When S at the Σ11 STGB (boundary plane (113), tilt axis [1-10]) in fcc Rh (solute coverage 1.19 atoms/nm²) is calculated with DFT (PBEsol) (remark: the same calculation in r2SCAN missed its lab check), the segregation energy from its most stable site in bulk Rh (negative if bound) (most stable site) is -0.68 eV.